DFT results

Crystal, Space group, Case, Method, Remark, Result
ordered SnS1.5Se0.5, P3m1, "phosphorus at the sulfur position (site 1 of 3), 1 out of 12", r2SCAN+rVV10, "doubtful: the moment doesn't fit the electron count, so bands are partly filled on this k-mesh", total spin moment per cell 0.580 μB; maximum spin magnetic moment on a single atom 0.161 μB
NaV3O8, P21/m, "neutral O vacancy (site 6 of 8), 48-atom cell", RPBE, -, total spin moment per cell 2 μB; maximum spin magnetic moment on a single atom 0.898 μB
InVC2, R3m, "phosphorus at the carbon position (next to 1 In and 3 V), with 7.14% phosphorus", r2SCAN, "doubtful: the moment doesn't fit the electron count, so bands are partly filled on this k-mesh", total spin moment per cell 0.552 μB; maximum spin magnetic moment on a single atom 0.117 μB
InGaN2, P3m1, "Si substituting for N (next to 1 Ga and 3 In), under +0.75% of biaxial strain in the (0001) plane (on the ordered crystal's own axes), 1 in 18", LDA, doubtful, total spin moment per cell 0.166 μB; maximum spin magnetic moment on a single atom 0.024 μB
Li4PH, C2/c, "carbon at the phosphorus position, 1 out of 4", PBEsol, -, total spin moment per cell 0.999 μB; maximum spin magnetic moment on a single atom 0.314 μB
zinc-blende gallium arsenide, -, "neutral gallium vacancy, 54 atoms/cell", PBE, doubtful, total spin moment per cell 0.240 μB; maximum spin magnetic moment on a single atom 0.019 μB
ferroelectric lithium niobate, -, "neutral lithium vacancy, 40 atoms/cell", PBE, -, total spin moment per cell 1 μB; maximum spin magnetic moment on a single atom 0.096 μB
rhombohedral LaAlO3, R-3c, "neutral La vacancy, 40-atom cell", PBEsol, "doubtful: the moment doesn't fit the electron count, so bands are partly filled on this k-mesh", total spin moment per cell 1.666 μB; maximum spin magnetic moment on a single atom 0.101 μB
AlGaO3, R3c, "neutral aluminum vacancy, 40 atoms/cell", r2SCAN+D4, -, total spin moment per cell 3 μB; maximum spin magnetic moment on a single atom 0.526 μB
NaMnSb, P4/nmm, "Fe substituting for Mn, 1 in 8", vdW-DF2, -, total spin moment per cell 1 μB; maximum spin magnetic moment on a single atom 3.806 μB
Cd3SSe2, Cm, "neutral cadmium vacancy (site 1 of 6), 36 atoms/cell", HSE06, doubtful, total spin moment per cell 2 μB
Cu6Hg3As4S12, R3, "phosphorus at the sulfur position (site 4 of 4), 1 out of 12", r2SCAN, "doubtful: the moment doesn't fit the electron count, so bands are partly filled on this k-mesh", total spin moment per cell 0.614 μB; maximum spin magnetic moment on a single atom 0.083 μB
GeIn3SbSe7, P3m1, "neutral germanium on the indium site (site 2 of 3), 36 atoms/cell", LDA, doubtful, total spin moment per cell 0.000 μB; maximum spin magnetic moment on a single atom 0.000 μB
RbSn2P3O12, R-3, "bismuth at the tin position (site 2 of 2), 1 out of 4", PBEsol, -, total spin moment per cell 1 μB; maximum spin magnetic moment on a single atom 0.166 μB
silica, C2, "aluminum at the silicon position (site 1 of 3), 1 out of 8", PBE, -, total spin moment per cell 1 μB; maximum spin magnetic moment on a single atom 0.237 μB
SnSiO4, P21, "P substituting for O (site 1 of 4), 1 in 16", RPBE, -, total spin moment per cell 1 μB; maximum spin magnetic moment on a single atom 0.329 μB
InGa4AlN6, P3m1, "neutral nitrogen vacancy (site 2 of 6), 36 atoms/cell", PBEsol+D3, doubtful, total spin moment per cell 0.125 μB; maximum spin magnetic moment on a single atom 0.024 μB
Li2CrO4, Cmcm, "neutral O vacancy (2-fold site), 28-atom cell", PBEsol+U, -, total spin moment per cell 2 μB; maximum spin magnetic moment on a single atom 1.625 μB
Li2MnCl4, Fmmm, "neutral Li-on-Mn antisite, 28-atom cell", LDA, -, total spin moment per cell 4.017 μB; maximum spin magnetic moment on a single atom 4.200 μB
cesium calcium hydride, R-3m, "neutral hydrogen vacancy, (111) biaxial strain ε = -1% (indexed on the ordered crystal's axes), 45 atoms per cell", LDA, -, total spin moment per cell 1 μB; maximum spin magnetic moment on a single atom 0.032 μB
HfZrTi2O8, P2, "tantalum at the titanium position (site 2 of 2), 1 out of 4", PBEsol, -, total spin moment per cell 0.999 μB; maximum spin magnetic moment on a single atom 0.297 μB
aluminum monosulfide, P63mc, "antimony at the sulfur position (site 1 of 4), 1 out of 24", r2SCAN+D3(BJ), -, total spin moment per cell 1 μB; maximum spin magnetic moment on a single atom 0.197 μB
ordered Ge0.5Si0.5O2, C2221, "nitrogen at the oxygen position (site 1 of 2), with 12.5% nitrogen", mBJ, -, total spin moment per cell 1 μB; maximum spin magnetic moment on a single atom 0.612 μB
calcium chromite, I41/amd, "cadmium at the chromium position, 1 out of 8", PBEsol, -, total spin moment per cell 20 μB; maximum spin magnetic moment on a single atom 2.812 μB
SnGeSi2O8, Cmmm, "neutral silicon vacancy, 24 atoms/cell", BLYP+D3, -, total spin moment per cell 3.974 μB; maximum spin magnetic moment on a single atom 0.587 μB
KNiPS4, P42/mnm, "neutral K vacancy, 28-atom cell", r2SCAN, -, total spin moment per cell 1 μB; maximum spin magnetic moment on a single atom 0.198 μB
CsHgSb, P63/mmc, "germanium at the antimony position, 1 out of 8", PBEsol, "doubtful: the moment doesn't fit the electron count, so bands are partly filled on this k-mesh", total spin moment per cell 0.556 μB; maximum spin magnetic moment on a single atom 0.118 μB
MoRu4, P-6m2, "Co substituting for Ru (site 3 of 5), 12.5% Co", PBEsol, doubtful, total spin moment per cell 1.083 μB
sodium perrhenate, C2/c, "neutral sodium vacancy, 24 atoms/cell", r2SCAN, -, total spin moment per cell 0.998 μB; maximum spin magnetic moment on a single atom 0.073 μB
Li2TaNbO6, R3, "neutral Li vacancy (site 2 of 2), 40-atom cell", PBE, -, total spin moment per cell 0.997 μB; maximum spin magnetic moment on a single atom 0.079 μB
Li4SSe, R-3m, "N substituting for S, 1 in 4", PBE, "doubtful: the moment doesn't fit the electron count, so bands are partly filled on this k-mesh", total spin moment per cell 0.892 μB; maximum spin magnetic moment on a single atom 0.406 μB
Ba4ICl7, Pm, "neutral Cl vacancy (site 6 of 7), 24-atom cell", LDA, -, total spin moment per cell 0.989 μB; maximum spin magnetic moment on a single atom 0.040 μB